Computed values

Calculations on ordered CdS<sub>0.75</sub>Te<sub>0.25</sub> (Cm) with mBJ (remark: doubtful) yield a reciprocal of the direction-averaged inverse hole effective mass of 0.505 mₑ.
Calculations on ZrWO<sub>5</sub> (I4mm) with r²SCAN (remark: doubtful) yield a reciprocal of the direction-averaged inverse hole effective mass of 1.551 mₑ.